DFT results

| compound | space group | case | method | result |
|---|---|---|---|---|
| C₂H₃AgClN | P2₁/m | pressurized to 4.5 GPa | r2SCAN+D3(BJ) | calculated bandgap energy 3.18 eV |
| V₃HfC₄ | Pm-3m | - | DFT-HSE06 | D(E) averaged from about 0.4 eV below to about 0.4 eV above E_F 0.388 states/eV per atom; VRH shear modulus G 220.2 GPa; Hill-averaged Young's modulus 531.8 GPa; highest zone-center phonon frequency of the computed cell 837.4 cm-1; energy of mixing ΔE_mix (reference states: HfC and VC, both in space group Fm-3m) 183.2 meV per atom; Poisson's ratio ν_H in the Hill approximation 0.208 |
| GaRh₂Mn | Fm-3m | +1.5% [001] uniaxial strain, lateral dimensions fixed | DFT-PBEsol | D(E) averaged from about 0.2 eV below to about 0.2 eV above E_F 0.641 states/eV per atom; Fermi-surface average of v_F 2.174 10⁵ m/s; spin polarization near the Fermi level 85.81 %; largest on-site spin moment 3.437 μB; ΔE vs. the undeformed cell 2.853 meV per atom; uniaxial stress (tension positive) 4.334 GPa |
| SrCaRhGa | R3m | - | DFT-PBEsol | Debye temperature from elastic constants 159.3 K |
| ZnCuAuZr | F-43m | - | WC | volume per atom 16.1 Å³ per atom |
| Ga2AlBP4 | R3m | -2.25% biaxial strain in the (11-20) plane, other dimensions held | DFT-r2SCAN | average distance from each atom to its closest neighbor 2.175 Å; minimum first-shell coordination distance d_min of Ga 2.270 Å; distance from gallium to the furthest atom in its first coordination sphere 2.303 Å |
| Al₂Ga₂TeS₃Se₂ | P1 | - | DFT-HSE06 | formation energy from the elements -0.83 eV per atom |
| Zn₂CdBeSe₄ | Cm | - | DFT-HSE06 | calculated direct gap E_g,dir 2.390 eV |